* Na3VP3O9N in P213: r2SCAN+U shifted to the HSE06 gap onset of direct absorption at 10 per μm 6.46 eV, direct absorption at 589 nm 0.00 per μm, efficiency of an ideal solar cell 0.5 μm thick by direct absorption 0.9 %